With DFT (PBE), we obtain for SnGeSi4N8 in Pm (remark: doubtful) a formation energy per atom of -0.60 eV per atom.
With PET-OMat-S (machine-learned potential), we obtain for Ti2CoNiGe2 in Pmn21 a formation energy per atom of -0.64 eV per atom.
With rSCAN, we obtain for Sn2ZrTiO6 in P4/mmm (remark: doubtful: it includes the strain energy of another functional's geometry) a formation energy per atom of -2.45 eV per atom.
Calculations on SiSb in Fm-3m with DFT (r2SCAN) (remark: doubtful: it includes the strain energy of another functional's geometry) yield a formation energy per atom of 0.35 eV per atom.
With DFT (r2SCAN), we obtain for HfTaTi2Si4 in Pmmm (remark: doubtful: it includes the strain energy of another functional's geometry) a formation energy per atom of -0.41 eV per atom.
With rev-vdW-DF2, we obtain for Ta5AlC6 in Pmmm (remark: doubtful: it includes the strain energy of another functional's geometry) a formation energy per atom of -0.54 eV per atom.
With DFT (PBE), we obtain for Ni3Cu3Sn2 in R-3m a formation energy per atom of -0.06 eV per atom.
Calculations on Cs2AuAsI6 in P4/mmm with MACE-MPA-0 (machine-learned potential) yield a formation energy per atom of -0.86 eV per atom.
With PET-OMat-S (machine-learned potential), we obtain for TiSiC2 in P3m1 a formation energy per atom of -0.13 eV per atom.
Calculations on ZrSi2C2Sn in P3m1 with DFT (PBEsol) yield a formation energy per atom of 0.29 eV per atom.
Calculations on GaB2Al3P6 in P31m with DFT (PBEsol) yield a formation energy per atom of -0.32 eV per atom.
With DFT (PBEsol), we obtain for LuScInN3 in Imm2 a formation energy per atom of -1.26 eV per atom.
With DFT (r2SCAN), we obtain for Li2ZnTaO4 in P-6m2 (remark: doubtful: it includes the strain energy of another functional's geometry) a formation energy per atom of -2.25 eV per atom.
Calculations on RhCo in R-3m with revTPSS yield a formation energy per atom of 0.09 eV per atom.
With DFT (PBE), we obtain for HFeSe2 in P-1 a formation energy per atom of -0.04 eV per atom.
With vdW-DF, we obtain for YAsSe2Te2 in P-6m2 (remark: doubtful: it includes the strain energy of another functional's geometry) a formation energy per atom of -0.53 eV per atom.